Computed values

According to r2SCAN, intermetallic TiOsIrIn in F-43m, no. 216 has a crystal density of 14.45 g/cc, a ⟨d_NN⟩ of 2.730 Å, a lattice constant a of 6.305 Å and an Os-site bond length averaged over the 8 nearest neighbours of 2.730 Å. At the r2SCAN level, ZnMgSi2O6 in I222, no. 23 shows a crystal density of 2.878 g/cc, a ⟨d_NN⟩ of 1.682 Å, a lattice constant a of 5.455 Å, a lattice constant b of 9.438 Å, a c-axis length of 10.84 Å and an average nearest-neighbor distance around Zn (CN = 4) of 1.944 Å. At the r2SCAN level, the sodium cadmium lead oxide Na2CdPbO4 in I-42m, no. 121 shows a crystal density of 5.399 g/cc, a ⟨d_NN⟩ of 2.145 Å, a lattice constant a of 4.984 Å, a c-axis length of 10.64 Å and an average nearest-neighbor distance around Na (CN = 4) of 2.280 Å. At the PBEsol level, the calcium gallium bismuth antimonide Ca3Ga6BiSb2 in C2/m, no. 12 shows a crystal density of 6.080 g/cc, a ⟨d_NN⟩ of 3.058 Å, a lattice constant a of 11.00 Å, a lattice constant b of 6.369 Å, a c-axis length of 7.730 Å and a conventional unit cell angle β of 90.62 °.